{"compound": "Cu in an interstitial site at the (10-11) twin boundary of WC-structured TaN", "system": "one segregated atom for every 0.90 nm² of boundary", "method": "PBEsol", "remark": "not checked against measurements", "segregation energy of the most favorable segregation site, with respect to an interstitial site in bulk TaN (negative for binding) [eV]": -2.76}